Computed values

transition-state theory on PBEsol gives an isolated Hf adatom at the B-type step (triangular microfacet) on Pt(111) (remark: the same calculation in r2SCAN+rVV10 missed its lab check on barriers; the adatom is metastable, as it's lower once it enters or rearranges the surface) a step-edge diffusion hop rate per path along the lower side of the step at 25 °C of 13 s⁻¹, a step-edge diffusion hop rate per path along the lower side of the step at 100 °C of 2200 s⁻¹, a step-edge diffusion hop rate per path along the lower side of the step at 250 °C of 770000 s⁻¹ and a step-edge diffusion hop rate per path along the lower side of the step at 400 °C of 2e+07 s⁻¹.
r²SCAN+rVV10 predicts that polar orthorhombic (Pca21) ZrO2 with Ca on 3.12% of the cation sites and W on 3.12% of the cation sites (stress-free, one quasi-random Zr30CaWO64 cell, uniform polarization reversal with the polar and spacer layers swapping roles) (remark: not checked against measurements) has a transition-state energy for polarization switching, relative to the initial polar state of 33.5 meV per formula unit, an energy of the switched state relative to the initial state, with the dopant sites unchanged of -0.1 meV per formula unit and a spontaneous polarization P$_s$ (half the switched charge along c) of 52.8 μC/cm².
r²SCAN molecular dynamics gives the recoil ejection of AlCl from the surface of initially bare Al(111), then modified (added Cl: 3.6 per nm²) (kick along the outward normal to the group fragment of 1 Al and 1 Cl as a whole, which has 2 Al-Al and 2 Al-Cl bonds to the surface and whose Al lies 1.65 Å below the highest atom, 0.83 nm² cell at 0 K) (remark: not checked against measurements) a residual outward E$_{trans}$ of escaped AlCl$_3$ (est., E$_{recoil}$ = 2.249 eV) of 0.01 eV, a residual outward E$_{trans}$ of escaped AlCl$_3$ (est., E$_{recoil}$ = 2.373 eV) of 0.03 eV, a residual outward E$_{trans}$ of escaped AlCl$_3$ (est., E$_{recoil}$ = 2.514 eV) of 0.06 eV, a residual outward E$_{trans}$ of escaped AlCl$_3$ (est., E$_{recoil}$ = 2.673 eV) of 0.12 eV, a residual outward E$_{trans}$ of escaped AlCl$_3$ (est., E$_{recoil}$ = 3.083 eV) of 0.37 eV and a residual outward E$_{trans}$ of escaped AlCl$_3$ (est., E$_{recoil}$ = 4.447 eV) of 1.46 eV.
RPBE//rev-vdW-DF2 predicts that the elementary step NiCl$_2$* → NiCl* + Cl* on NiAl(110) (Al/Ni termination, C$_2$H$_5$ precoverage 5.3 nm⁻²) (0.94 nm² surface supercell) (remark: this method puts whole depositions too far uphill; the layer rearranges into a lower form than its reference; an adsorbed state may be short-lived; the layer has a lower arrangement that the search missed) has an energy change of the surface reaction, each species adsorbed on its own of -1.09 eV.
HSE06 gives O_i near the SiO$_2$/Al$_{0.25}$Ga$_{0.75}$N interfaces (polar faces of Al$_{0.25}$Ga$_{0.75}$N) (5.7 Å into the amorphous SiO2 from interface 2, the N face, (000-1), of Al0.25Ga0.75N against SiO2, bonded to 1 O + 1 Si at charge +1, bonded to 1 Ga + 1 Si at charge -2, Fermi level at the VBM of Al0.25Ga0.75N, against O2 molecules) (remark: one site in one model; not checked against measurements) a defect formation energy in charge state +1 of 0.97 eV and a defect formation energy in charge state 0 of 1.36 eV.
HSE06 gives Sr on Pb's site in galena (PbS) in Fm-3m (with the pure elements as reservoirs) (remark: not checked against measurements) a defect formation energy E^f for a mid-gap Fermi level of -3.51 eV, an equilibrium charge state for a mid-gap Fermi level of 0.00 e and a defect formation energy of the 0 charge state for E$_F$ at the valence band edge of -3.51 eV.
harmonic transition-state theory on RPBE//rev-vdW-DF2 predicts that Hf(CH$_3$)(ads) → Hf(CH$_2$)(ads) + H(ads) on HfN(100) with mixed Hf/N termination (remark: the barrier may be too low, as DFT didn't follow the whole path) has a log10(k$_f$/s⁻¹) at 200 °C of 7.2, a log10(k$_f$/s⁻¹) at 300 °C of 8.1, a log10(k$_f$/s⁻¹) at 400 °C of 8.8 and a log10 of the backward rate constant in site⁻¹ s⁻¹ at 300 °C and unit coverages of 4.9.
HSE06 gives the H-decorated V_O near the interface between Al$_2$O$_3$ and GaN(0001) (GaN(0001)/a-Al$_2$O$_3$, Ga face, interface 1, distance 2.7 Å into a-Al$_2$O$_3$) (remark: one site in one model; the carrier is trapped on other atoms nearby; not checked against measurements) a hydrogen binding energy (positive when bound, relative to the free atom) for a charge-conserving reaction at q = +1 of 3.04 eV.
LAK on r²SCAN geometries predicts that an O atom (bonded to 3 Ga; 2.35 Å from the defect) at an O vacancy (charge +2; the missing O was bonded to 2 Ga and 1 Zn; nearest metals Ga at 2.0 Å, Zn at 2.1 Å, Zn at 2.7 Å, Ga at 3.2 Å and Ga at 3.2 Å) in amorphous oxide with a metal composition of In:Ga:Zn = 2:3:1 (remark: such values missed their lab check; a learned potential made the glass; includes a lasting rearrangement of the glass) has a nuclear quadrupole coupling constant C_Q of ¹⁷O of 5.73 MHz.
r²SCAN+rVV10 predicts that the band of the skeletal bend at Mo bonded to five F and three Ru (mixed with the skeletal bend at Ru bonded to F and 9 Ru; one mode per cell) at the reacting site after the step MoF6 → MoF5* + F* on clean Ru(0001) (1.0 nm² supercell) (remark: the product may have lower forms) has a portion of the band attributable to the stated motion of 52 %.
ωB97M-V//r²SCAN+rVV10 with a CCSD(T) cluster correction gives the etch step (*NH)(*O)2SiF + H2O(g) → (*O)2SiF(OH)···*NH2 (H2O adding across the Si-N back bond; NH in place of one of the site's O neighbours) on OH-terminated α-cristobalite SiO$_2$(101) (4.9 single silanols/nm²) (surface unit cell of 1.63 nm²) (remark: r2SCAN+rVV10 missed its lab check on barriers) an energy barrier from the adsorbed state of 1.71 eV, a transition-state energy vs. reactants at infinite separation of 1.09 eV and a reverse activation barrier, E$_a$,rev of 1.18 eV.
one-shot HSE06 on r²SCAN+rVV10 orbitals and geometries predicts that a free-standing (111) slab of polar orthorhombic (Pca21) HfO$_2$ with 4 cation layers (polar c axis, 45 Å² surface cell with 4 H$_2$O adsorbed per face and 1 H⁺ moved from the P+ face to the P− face) (remark: not checked against measurements) has an E$_{form}$ from bulk monoclinic P21/c and free molecular H$_2$O at 0 K of 6.9 meV per cation.